Ag1 As8 Cd7 Sb8 Sn8 [P1] / r2SCAN+rVV10 / modulus of elasticity in shear 18 GPa / E 49 GPa
monoclinic Ni3Se4 / r2SCAN+rVV10 / modulus of elasticity in shear 39 GPa / E 101 GPa
N2 Nb1 Sc1 [P63/mmc] / r2SCAN / modulus of elasticity in shear 203 GPa / E 491 GPa
Rh2VSn [I4/mmm] / r2SCAN / modulus of elasticity in shear 82 GPa / E 215 GPa
Ba1 Br1 I1 [Pnma] / r2SCAN+rVV10 / modulus of elasticity in shear 14 GPa / E 37 GPa
Co5 Ti1 [Cmmm] / r2SCAN / modulus of elasticity in shear 81 GPa / E 212 GPa
Cu1 K1 Pd1 Se5 [P21/m] / r2SCAN / modulus of elasticity in shear 14 GPa / E 36 GPa
Cd2GeO4 [Pnma] / r2SCAN+rVV10 / modulus of elasticity in shear 12 GPa / E 33 GPa
Al1 Cu1 S4 Zn2 [I-42m] / r2SCAN / modulus of elasticity in shear 37 GPa / E 96 GPa
In3 La1 [Pm-3m] / r2SCAN / modulus of elasticity in shear 30 GPa / E 76 GPa
B1 Pd5 [C2/m] / r2SCAN / modulus of elasticity in shear 42 GPa / E 116 GPa
Ba3 In1 Zn1 [Cmcm] / r2SCAN+rVV10 / modulus of elasticity in shear 11 GPa / E 27 GPa
Ag3 Te3 Y1 [R-3] / r2SCAN / modulus of elasticity in shear 17 GPa / E 45 GPa
As6 Bi1 K3 Se12 [P-3] / r2SCAN / modulus of elasticity in shear 9 GPa / E 23 GPa
Hg2Cd [I4/mmm] / r2SCAN+rVV10 / modulus of elasticity in shear 11 GPa / E 31 GPa
Cd1 Cs1 Nd1 Te3 [Cmcm] / r2SCAN+rVV10 / modulus of elasticity in shear 13 GPa / E 32 GPa
SrPdCu [Imma] / r2SCAN / modulus of elasticity in shear 28 GPa / E 75 GPa
Ge1 Rh3 Sr2 [R-3m] / r2SCAN / modulus of elasticity in shear 45 GPa / E 118 GPa
Ge3 Se1 Te4 Y8 [R-3m] / r2SCAN+rVV10 / modulus of elasticity in shear 45 GPa / E 112 GPa
Co1 Fe6 Si1 [P4/mmm] / r2SCAN+rVV10 / modulus of elasticity in shear 91 GPa / E 236 GPa
Mn2CoGe [Imm2] / r2SCAN / modulus of elasticity in shear 43 GPa / E 115 GPa
B2 Cr3 [P4/mbm] / PBEsol / modulus of elasticity in shear 217 GPa / E 531 GPa
Cd2 Hg1 Te3 [Cc] / r2SCAN / modulus of elasticity in shear 14 GPa / E 38 GPa
In5 Sn6 [C2/m] / r2SCAN+rVV10 / modulus of elasticity in shear 15 GPa / E 40 GPa
P5 Y1 [P21/m] / r2SCAN / modulus of elasticity in shear 46 GPa / E 114 GPa
CdI2-type HfS2 / r2SCAN+D4 / modulus of elasticity in shear 24 GPa / E 59 GPa
Sb1 Se4 Te1 [P-1] / r2SCAN+rVV10 / modulus of elasticity in shear 11 GPa / E 27 GPa
La5Ru2 [C2/c] / r2SCAN / modulus of elasticity in shear 14 GPa / E 38 GPa
Y2Cd3Si [Pmc21] / r2SCAN / modulus of elasticity in shear 44 GPa / E 108 GPa
Ba1 C2 F2 O6 Pb2 [R-3m] / r2SCAN+rVV10 / modulus of elasticity in shear 28 GPa / E 72 GPa
Ga4 Mg2 Y1 [C2/c] / r2SCAN / modulus of elasticity in shear 34 GPa / E 86 GPa
Ca2TiWO6 [P21/c] / r2SCAN+U+rVV10 / modulus of elasticity in shear 87 GPa / E 228 GPa